PET-MAD-S 1.6+D3(BJ) (machine-learned potential) predicts that monoclinic NaTaI6 (C2/m) (biaxially strained by +1% in the (010) plane) has an atomic volume of 38 Å³/atom.
HSE06 gives hexagonal GaSn (P-6m2) (remark: doubtful: it includes the strain energy of another functional's geometry) a ΔE_f of 0.1 eV per atom.
B3PW91 predicts that triclinic La2TaNbO8 (P-1) (in the unit cell of Lu2TaNbO8) has a calculated band gap of 5.6 eV.
MACE-MPA-0 (machine-learned potential) predicts that monoclinic Sc4Pd3Au (Pm) has an atomic volume of 20 Å³/atom.